Calculated properties

amorphous InGaZnO4 of low density (4.75 g/cm³), O atom (bonded to 1 In, 1 Ga and 2 Zn; 3.34 Å from the defect) at an O vacancy holding one H (charge -1; as H on metal; the missing O was bonded to 1 Ga and 2 Zn; nearest metals Ga at 1.8 Å, Zn at 2.3 Å, Zn at 2.7 Å, In at 3.1 Å and Ga at 3.8 Å) by DFT (r2SCAN) (remark: such values missed their lab check; a learned potential made the glass; metals trap two of the electrons, and in HSE06 such forms are almost never as stable as charge +1) → nuclear quadrupole coupling constant C_Q of ¹⁷O 2.93 MHz, η_Q 0.18